V$_{2}$GeN (P6$_{3}$/mmc, no. 194) / PBEsol / cell volume per atom: 11.4 Å³/atom
AlFeMnW (F$\bar{4}$3m, no. 216) / SevenNet-0 (machine-learned potential) / compression modulus: 246 GPa
MgIn3 (Fmmm) / MACE-MPA-0 (machine-learned potential) (remark: doubtful) / cell volume per atom: 25.2 Å³/atom
Al$_{2}$BaSe$_{2}$Te$_{2}$ (Cccm, no. 66), +1% uniaxial deformation along [100] / r²SCAN+D4+SOC / calculated band-gap energy: 2.41 eV
NiPt$_{2}$Co (P2/m, no. 10) / r²SCAN+SOC / calculated band-gap energy: 0.00 eV
IrNi$_{3}$Ta$_{2}$ (R$\bar{3}$m, no. 166) / r²SCAN+rVV10 / enthalpy of formation: -0.34 eV/atom
AlSb (F$\bar{4}$3m, no. 216), at 3 GPa / PET-OMAD-S (machine-learned potential) / directionally averaged lattice thermal conductivity κ$_{L}$ at 300 K: 41.63 W/(m K) / mean phonon thermal conductivity κ$_{ph}$ at 300 K, excluding phonon-isotope scattering: 42.68 W/(m K); vs measured: AlSb (zincblende, F-43m) at ambient pressure: thermal conductivity 0.56 W/(cm K) (300 K)
TiCu$_{2}$P$_{2}$ (P$\bar{3}$m1, no. 164) / PBEsol+DMFT / calculated band-gap energy: 0.00 eV
YBaSe$_{2}$F (P4/mmm, no. 123), -3% (001) biaxial strain, out-of-plane dimension fixed / r²SCAN / energy relative to the unstrained structure: 25.94 meV/atom / ⟨σ$_{∥}$⟩ (tension positive): -5.495 GPa
InB$_{3}$Sb$_{2}$As$_{2}$ (Amm2, no. 38), -1.5% equibiaxial strain in (001) / MACE-MPA-0 (machine-learned potential) / energy relative to the unstrained structure: 2.384 meV/atom / ⟨σ$_{∥}$⟩ (tension positive): -1.332 GPa
VF$_{5}$ (P4/n, no. 85) / SevenNet-l3i5+D3(BJ) (machine-learned potential) / softest optical mode frequency at q = 0 (negative if unstable): 11.23 1/cm
TaBa$_{2}$NaO$_{5}$ (Immm, no. 71) / r²SCAN / cell volume per atom: 17.2 Å³/atom
Cu$_{6}$AsN (Fm$\bar{3}$m, no. 225) / BLYP / enthalpy of formation: 0.35 eV/atom
Zn$_{7}$S$_{2}$Se$_{2}$Te$_{3}$ (R3m, no. 160) / HSE06 / cell volume per atom: 24.7 Å³/atom
InIr$_{2}$Zr (Fm$\bar{3}$m, no. 225) / LDA / electronic DOS in a window of about ±0.2 eV centered on the Fermi energy: 0.963 states/eV per atom / mean carrier speed at the Fermi energy: 3.052 10⁵ m/s
RuCs$_{2}$Br$_{2}$Cl$_{4}$ (I4/mmm, no. 139) / MACE-MPA-0 (machine-learned potential) / θ$_{D}$ from the mean sound velocity: 111.4 K